DFT results

decomposition CH₃N(C)CH₂* → CH₂N(C)CH₂* + H* over Ni-terminated δ-Ni₂Si(100), indexed with b < a < c
functional: harmonic transition-state theory on r²SCAN+rVV10//rev-vdW-DF2
remark: the same calculation in rev-vdW-DF2 missed its lab check on barriers
log10(k1/s⁻¹), forward step, T = 200 °C: 4.7
log10(k1/s⁻¹), forward step, T = 300 °C: 6.1
log10(k1/s⁻¹), forward step, T = 400 °C: 7.0
log10(k_rev/s⁻¹) at 300 °C, per site at unit coverages: 8.1

Ru self-diffusion along the (101̄2)[12̄10] STGB in hcp Ru
functional: GGA-PBEsol
remark: the same calculation in r2SCAN missed its lab check
Em^vac along [12̄10] for Ru: 2.11 eV
Em^vac along [101̄1̄] for Ru: 2.63 eV
self-interstitial migration barrier along [12̄10] (Ru): 0.15 eV

non-crystalline In–Ga–Zn oxide with [In]:[Ga]:[Zn] = 2:1:1, O atom (bonded to 1 In and 2 Ga; 2.60 Å from the defect) at an O vacancy holding one H (charge -1; as H on metal; the missing O was bonded to 1 In, 1 Ga and 1 Zn; nearest metals In at 2.2 Å, In at 2.6 Å, Ga at 3.3 Å, Zn at 3.6 Å and Ga at 3.8 Å)
functional: r²SCAN
remark: such values missed their lab check; a learned potential made the glass; it may ionize in a larger cell; metals trap two of the electrons, and in HSE06 such forms are almost never as stable as charge +1; includes a lasting rearrangement of the glass
¹⁷O quadrupolar coupling constant C_Q: 4.67 MHz
quadrupole asymmetry parameter η: 0.20

anatase TiO₂ supercell of 12 formula units with 1 Ti replaced by Zn and 1 O vacancy, lowest in energy of the configurations sampled, Cm structure relaxed to zero stress, undistorted anatase axes a ≤ b
functional: LDA
remark: the same calculation in PBEsol on the r2SCAN+rVV10 structure missed its lab check
ε∞ along a: 6.41
optical dielectric constant along the b axis: 5.91
cc component of the high-frequency dielectric tensor ε∞: 5.92

gas-phase dissociation GeCl3(StBu)⁺ → GeCl2(StBu)⁺ + Cl
functional: ωB97M-V//ωB97X-D3(BJ)
remark: not checked against measurements
0 K dissociation energy: 2.03 eV

clean GaN(112̄0) surface, reaction GaCl(g) → GaCl* (adsorption of a growth species), 1.14 nm² slab cell
functional: r²SCAN+rVV10
remark: not checked against measurements
E_ads (negative for exothermic adsorption): -2.12 eV

a Si dangling bond (backed by two N and one O) near the interface of Si4O5N2 on Si(001), 1.9 Å into the amorphous Si4O5N2 from interface 1
functional: r²SCAN
remark: one site in one model; the same calculation in HSE06 missed its lab check
effective correlation energy U (negative for negative-U behavior), charge state 0: 0.67 eV

cluster of 6 copper atoms on the (100) face of silicon (2×1 reconstruction), with one NH₂ and one H coadsorbed on every dimer and all NH₂ lined up on one side of the row
functional: r²SCAN+rVV10
remark: this method missed its lab check; reactions weren't searched for, so a lower one may exist
energy of the surface-bond-breaking configuration relative to the lowest-energy intact configuration: -0.59 eV

dipolar dissociation (DD) channel e⁻ + GeH₃F → F⁻ + [GeH₃]⁺ + e⁻ (gas phase)
functional: r²SCAN-D4//ωB97X-D3(BJ)
remark: not checked against measurements
Eth (thermochemical, 0 K): 10.13 eV

CH₃NHCH on the Al/Co-terminated (110) surface of CoAl
functional: optB88-vdW//rev-vdW-DF2
remark: the same calculation in rev-vdW-DF2 missed its lab check; some starts fell apart, so it may be short-lived
E_f [CH₄(g)/NH₃(g)/H₂(g) reference]: 1.62 eV

wurtzite AlN doped with 16.7% La on the cation sites, (0001) film, +3% biaxial strain, one Al₄₀La₈N₄₈ SQS, single-domain
functional: r²SCAN
remark: the same calculation in r2SCAN+rVV10 missed its lab check
out-of-plane d33,f of a substrate-clamped film: 6.20 pm/V

reaction Rh(hfac)(CO)2(g) + CH3CH(CH3)OH(g) → Rh(s) + 1/2 Hhfac(g) + CH3C(CH3)O(g) + CHF3(g) + 1/4 C2H4(g) + 3 CO(g), Hhfac: hexafluoroacetylacetone (enol), hfac: hexafluoroacetylacetonate
functional: ωB97M-V with measured sublimation enthalpies
remark: this method missed its lab check
reaction enthalpy ΔH at T = 298 K: 0.81 eV

bare TiN(100) surface, reaction HBpin → B(pin)* + H* (HBpin = pinacolborane), A = 1.16 nm², P = 10 Pa
functional: transition-state theory on r²SCAN+rVV10
remark: this method missed its lab check on sticking probabilities; with estimated vibrations
log10 of the prefactor of the reaction from the adsorbed state in s⁻¹ at 250 °C: 14.0
log10(k/s⁻¹) from the adsorbed state at 250 °C: 1.0

perovskite-type PbTiO₃, epitaxial (001) film, in-plane biaxial strain of +2%, orthorhombic Amm2, pseudocubic a ≤ b
functional: PBEsol on r²SCAN+rVV10 geometries
remark: not checked against measurements
mean Born effective charge Z*aa of Pb: 3.68 e
average Pb Born charge Z* parallel to b: 3.68 e
average c-axis Born charge of lead: 3.76 e
mean Born effective charge Z*aa of Ti: 5.51 e
average Ti Born charge Z* parallel to b: 5.51 e
average c-axis Born charge of titanium: 6.28 e

Ti_Al substitutional defect at the Σ9 (221)[11̄0] symmetric tilt GB in NiAl (CsCl type), Al substitutional site, 2.7 Å off the boundary plane, 1 solute/0.74 nm²
functional: r²SCAN
remark: not checked against measurements
segregation energy from substitutional solution in the NiAl bulk (negative when the solute is bound): -0.36 eV

cleavage of the Si–Si bond in the Si cluster model SiF₃-SiH₃ by aqueous OH⁻, 3 added explicit waters, c(etchant) = 1 mol/L, along the associative path
functional: LC-ωPBE-D3(BJ)/SMD//B3LYP-D4
remark: this method missed its lab check
ΔG of the reactant complex vs. separated reactants (25 °C): 44.6 kJ mol⁻¹
G(first intermediate, adduct) − G(separated reactants) at 25 °C: 16.5 kJ mol⁻¹
relative Gibbs energy of the adduct INT2 (25 °C, separated reactants as zero): -69.8 kJ mol⁻¹
Gibbs energy of the third transition state relative to the separated reactants (Si-Si breaks, 25 °C): 21.8 kJ/mol
ΔG(isolated reactants → IM3) at 25 °C (bond broken and new group on the center in IM3): 3.2 kJ mol⁻¹
free energy of TS4 (2 hydrogen transfers) relative to the isolated reactants at 25 °C: 7.6 kJ mol⁻¹

amorphous indium-gallium oxide (3:1 In:Ga), O atom (of those within 4 Å) whose 1s level changes most at an O vacancy (charge +2)
functional: LAK on r²SCAN geometries
remark: such values missed their lab check; a learned potential made the glass; some sites include a lasting rearrangement of the glass
size of the quadrupole coupling C_Q of ¹⁷O (mean over the 4 sites where it's bonded to 4 In): 2.93 MHz

gas-phase EI fragmentation MoClBr₄ + e⁻ → [MoBr₄]⁺ + Cl + 2e⁻
functional: CCSD(T)//ωB97X-D3(BJ)
remark: not checked against measurements; some of this molecule's thresholds have a large triples correction
Eth (thermochemical, 0 K): 10.24 eV

reaction Zn(iPr-amd)* → Zn* + iPr-amd* on Cu(111), iPr-amd: N,N'-diisopropylacetamidinate
functional: harmonic transition-state theory on rev-vdW-DF2
remark: this method missed its lab check on barriers; the saddle has no imaginary mode on a rigid slab
log10(k1/s⁻¹), forward step, T = 200 °C: 5.7
log10(k1/s⁻¹), forward step, T = 300 °C: 6.6
log10(k1/s⁻¹), forward step, T = 400 °C: 7.2
log10(k_rev/s⁻¹) at 300 °C, per site at unit coverages: 11.2

α-quartz SiO₂ (#154), Feᵢ diffusion, path: the lowest for long-range travel along one line, charge +1
functional: r²SCAN
remark: the supercell may bias an open shell's anisotropy; not checked against measurements
lowest eigenvalue of the saddle-point elastic dipole tensor relative to the orientation-averaged ground state (positive for lattice expansion): -3.2 eV
intermediate principal value of the saddle-point elastic dipole tensor relative to the orientation-averaged ground state (positive = expansive): -1.1 eV
max. principal value of the migration dipole tensor, transition state minus orientational average of the ground state (> 0 for expansion): 1.7 eV

gas-phase reaction Zr(NMe2)3(OMe) → Zr(NMe2)3 + OMe
functional: ωB97M(2)//PBE0-D3(BJ)
remark: not checked against measurements
enthalpy of bond dissociation at 298 K: 482.6 kJ mol⁻¹

the gas-phase dissociative electron attachment e⁻ + SiH2(SMe) → SiH2 + SMe⁻
functional: r²SCAN-D4//ωB97X-D3(BJ)
remark: not checked against measurements
Eth (thermochemical, 0 K): 1.31 eV

interstitial O in amorphous InGaZnO4, at a site where it rests at charge 0 as a peroxide ion, with O bonded to Ga at 1.91 Å, Ga at 2.08 Å, and O bonded to Zn at 2.00 Å, In at 2.17 Å
functional: r²SCAN
remark: a learned potential made the glass; not checked against measurements, and a related check on crystals missed; the RPA puts such levels lower in energy; one site in one model; includes a lasting rearrangement of the glass
(0/2-) charge transition level below the CBM: 0.86 eV

bare Ir(111) surface, F atom (in F3S; bonded to S; one of 3 alike) of reacted SF4 (split into F3S (on Ir) and F (on Ir)), adsorbed at an areal density of 0.98/nm²
functional: RPBE ΔSCF on r²SCAN+rVV10 geometries
remark: its lab check passed, but had no case like this; other products may be lower
F 1s binding energy (referenced to the Fermi level, calibrated to one measured line): 684.12 eV

cubic NiSi₂ (#225), random distribution of C on the Si sublattice, Si-site fraction 18%, overall site fraction 12.1/100
functional: GGA-PBEsol
remark: the lattice partly rebuilt itself on relaxing; a cell changed shape, which a film might not allow; not fully relaxed
minimum C–C nearest-neighbor distance: 2.52 Å
shortest C–Ni distance: 1.83 Å
shortest C–Si distance: 1.82 Å
minimum Ni–Ni nearest-neighbor distance: 2.40 Å
shortest Ni–Si distance: 2.15 Å
minimum Si–Si nearest-neighbor distance: 2.32 Å

c-Ge (Fd-3m) at a substitutional Si doping level of 6.8×10²⁰ cm⁻³ (atomic fraction 1.56%), periodically doped with neutral impurities, r2SCAN cell parameters from before doping, excluding SOC, CB edge read at the L point
functional: TASK on r²SCAN geometries
remark: not checked against measurements
energy separation of the Γ valley from the lowest conduction band minimum in the undoped crystal: -0.077 eV
doping-induced shift of the Γ valley relative to the conduction band edge: 0.026 eV
undoped-host conduction valley offset from the CBM at 0.81 along Γ→X: 0.439 eV
doped-minus-undoped energy of the conduction valley at fraction 0.81 along Γ–X, each referenced to its own band edge: -0.018 eV

polar orthorhombic (Pca21) ZrO2 with Y on 6.25% of the cation sites and compensating vacancies on 1.56% of the O sites, (111) film at -3% biaxial strain, one quasi-random Zr30Y2O63 cell, single domain, axis 1 the long one and 3 along the polarization as counted from fluorite
functional: r²SCAN+rVV10
remark: not checked against measurements
elastic constant C44: 79 GPa
elastic constant C55: 78 GPa
elastic constant C66: 116 GPa

Mg in place of one Co atom 0.1 Å below the Co/Si-terminated CoSi(100) surface, Mg relaxes off the site
functional: r²SCAN+rVV10 on rescaled rev-vdW-DF2 geometries
remark: the same calculation in rev-vdW-DF2 missed its lab check on pure metals; the slab may have a lower magnetic state
solute segregation energy (zero at the corresponding site 4.3 Å deep, negative where this site is more stable): -2.24 eV

InGaZnO₄:Sb (R3m) at a doping concentration of 7.7×10²⁰ cm⁻³ (6.25% of Zn replaced), non-SOC calculation, crystal with distinct Ga and Zn layers, ordered array of charge-neutral dopants, local symmetry Cs, undoped lattice constants from r2SCAN
functional: r²SCAN
remark: not checked against measurements
EF − E_CBM of the pure host at equal electron concentration with a homogeneous compensating background charge: 1.003 eV

Mo(NH)(CO)₃ on Mo/N-terminated β-Mo₂N(001)
functional: optB88-vdW//rev-vdW-DF2
remark: the same calculation in rev-vdW-DF2 missed its lab check
formation energy (reference states: Mo(s), CH₄(g), H₂O(g), NH₃(g), H₂(g)): 2.65 eV

gas-phase oxidative addition Rh(C2H4)(acac) + CH3CH2I → Rh(C2H4)(C2H5)(acac)I, acac: acetylacetonate
functional: r²SCAN-D4//ωB97X-D3(BJ)
remark: the same calculation in ωB97M-V missed its lab check on transition metals' reaction enthalpies
molar reaction enthalpy ΔrH at T = 298 K: -174.9 kJ mol⁻¹

cyclo[CCCCHCHCH](ads) on Mo(321)
functional: rev-vdW-DF2
sum of net atomic Bader charges over the adsorbate: -1.95 e
work function change upon adsorption at one adsorbate per 1.11 nm²: -0.33 eV
highest harmonic vibrational frequency of the adsorbate: 3067 cm⁻¹